DFT results

r2SCAN run on rhombohedral Ca3SbO6 (space group R-3, #148) finished: O-site μ_spin magnitude (incl. SOC) = 0.16 μ_B, net spin moment with SOC = 1.00 μB per formula unit